Computed values

crystal  method  remark  distance to the nearest Al atom (at the easiest hop's saddle) [Å]  height above the clean surface's outermost atom (at the easiest hop's saddle) [Å]  magnitude of its Hirshfeld spin moment (at the easiest hop's saddle) [μB]
single Cu adatom on Al(111) with Ir in a quarter of its top layer  r2SCAN+rVV10  a lower site may have been missed; the added element's arrangement is assumed  2.32  1.56  0.00